{"compound": "Al3NiPt2", "space_group": "No. 160", "system": "-0.5% biaxial strain parallel to (11-20)", "method": "PBEsol", "density of states within about 0.2 eV of the Fermi energy [states/eV per atom]": 0.477, "E_strained − E_unstrained [meV atom⁻¹]": 0.287, "avg. in-plane stress (+ = tension) [GPa]": -0.546}
{"compound": "In5GaS8", "space_group": "I-4", "system": "+1% uniaxial strain along [110]", "method": "PBEsol", "remark": "without LO-TO splitting", "highest Γ-point phonon frequency [cm⁻¹]": 318}
{"compound": "Ga2TeS", "space_group": "No. 186", "system": "+0.8% biaxial strain parallel to (0001)", "method": "HSE06+D3", "unit-cell parameter a [Å]": 3.876, "lattice parameter c [Å]": 16.67, "crystal density [g/cm^3]": 4.582, "nearest-neighbor distance averaged over all atoms [Å]": 2.478, "shortest bond length from Te to its first coordination sphere [Å]": 2.608, "d_max from Te to its first coordination shell [Å]": 2.608}
{"compound": "CuAu", "space_group": "No. 51", "method": "PBEsol", "formation enthalpy [eV per atom]": -0.05, "measured": "CuAu (CuAu I, P4/mmm): formation enthalpy -0.0929 eV/atom (298 K)"}